First-principles data

Hf2TlS (hafnium thallium sulfide) [P-6m2] was studied in r2SCAN, where its cell volume per atom equals 20 Å³ per atom. PtAlGe (platinum aluminum germanide) [Pnma] (wavelength: 633, thickness: 10) was studied in PBEsol, for the best-conducting or the mean polarisation, where its lowest plasmon excitation energy (polarization-averaged or polarized along the best-conducting direction) equals 17.94 eV.